Task: estimate the PBE+D3(BJ) result for a (11-20)-oriented Na3Cl2Br surface in P-6m2 (t_film = 6.0 Å).
Answer: conduction band minimum below the vacuum level 2.24 eV

Task: estimate the PBE result for a (100)-oriented ordered ZrSi0.5Ge0.5 surface in Pmn2_1 (t_film = 5.7 Å).
Answer: D(E) averaged from about 0.2 eV below to about 0.2 eV above EF 0.417 states/eV per atom

Task: estimate the PBE result for a (11-20)-oriented NaYF4 surface in R-3m (t_film = 5.7 Å).
Answer: conduction band minimum below the vacuum level 1.59 eV

Q: What does PBE give for Te substituting for Br in SrHBr in P4/nmm (1 in 16)?
A: The net spin magnetization integrated over the cell is 1 μ_B and the largest atomic spin magnetic moment is 0.434 μ_B.